Computed values

Q: What does r2SCAN+U+rVV10 give for CsCu5O3 in P-3m1?
A: The calculated lowest direct bandgap is 1.18 eV.